Compound & Case & Theory & Remark & Result \\
\hline
amorphous HfO2 with 6.7 OH per nm², carrying the product of O-H* + Ru(C6H6)(chd) → O-Ru(C6H6)(chd·H)* & reaction Ru(C6H6)(chd·H)* + H2 → RuH(C6H6)(chd·H)* + H* (with that H on an atom that held the fragment), 1.19 nm² cell & ωB97M-V//r2SCAN+rVV10 & not checked against measurements; one patch of a glass that a learned potential made & reaction energy with the products still adsorbed, referenced to the separated reactants 0.52 eV \\
methylated amorphous SiO2 (a model of SiOCH), with 2.8 Si-CH3 and 1.4 OH per nm² & reaction O-H* + Ir(acac)3 → O-Ir(acac)2* + Hacac (Ir(acac)3 = tris(acetylacetonato)iridium) at a full inhibitor layer of (dimethylamino)trimethylsilane (bound by SiMe3(NMe2) + H* → SiC3H9* + C2H7N; 0.7 per nm²), 1.45 nm² cell, gas at 10 Pa & transition-state theory on rev-vdW-DF2//r2SCAN+rVV10 & not checked against measurements; one patch of a glass that a learned potential made; the slab may have a lower form; with estimated vibrations & 250 °C desorption rate constant of the gaseous product, as log10(k/s⁻¹) 5.4; log10 of the reaction probability per impingement at T = 250 °C -25.3 \\
clean tungsten (110) surface & reaction [C2H5O]* + Mo(cht)(CO)3 → [C2H5O]Mo(cht)(CO)2* + CO (Mo(cht)(CO)3 = tricarbonyl(cycloheptatriene)molybdenum) at a full inhibitor layer of ethanol (bound by EtOH → C2H5O* + ½ H2; 6.7 per nm²), 1.48 nm² surface unit cell, gas-phase pressure of 10 Pa & transition-state theory on r2SCAN+rVV10 & not checked against measurements; from a constrained structure, not a true saddle; with estimated vibrations & log10 of the prefactor of the reaction from the adsorbed state in s⁻¹ at 250 °C 9.4; log k (base 10, k in s⁻¹) for the surface reaction from the adsorbed state at 250 °C -33.0 \\
bare TiN(100) surface & reaction CCTBA → Co2(CO)5(C6H10)* + CO* (CCTBA = dicobalt hexacarbonyl tert-butylacetylene) at a full inhibitor layer of butanethiol (bound by BuSH → C4H9S* + ½ H2; 5.6 per nm²), A = 1.78 nm² per cell & rev-vdW-DF2//r2SCAN+rVV10 & not checked against measurements; from a constrained structure, not a true saddle; its electronic state is in doubt; the reference layer relaxed to a lower form & activation energy from the adsorbed state 6.96 eV \\
clean ruthenium (0001) surface & RuO4 adsorbed on a full inhibitor layer of butyltrihydroxysilane (bound by Si(nBu)(OH)3 → SiC4H11O3* + ½ H2; 5.1 per nm²), less one molecule per cell,, 1.57 nm² surface unit cell, gas-phase pressure of 10 Pa & transition-state theory on r2SCAN+rVV10 & not checked against measurements; the adsorbed precursor is ionized, so this holds only at about one per cell; the reference layer relaxed to a lower form; with estimated vibrations & log10(equilibrium coverage) of the molecularly adsorbed species at 250 °C, as a fraction of sites and with reactions neglected -0.3 \\
bare Cu(111) & tricarbonyl(1,3-cyclohexadiene)ruthenium adsorbed on a full inhibitor layer of acetylacetone (enol) (bound by Hacac → C5H7O2* + ½ H2; 2.7 per nm²), less one molecule per cell,, 1.48 nm² cell & optB88-vdW//r2SCAN+rVV10 & not checked against measurements; the inhibitors move aside, over an unknown barrier & non-dissociative adsorption energy (negative if bound) -1.06 eV \\